First-principles data

Ti2CdZnC2Se2 (Pmm2), 1/1 superlattice / PBE / average nearest-neighbor distance around Zn (CN = 2): 2.032 Å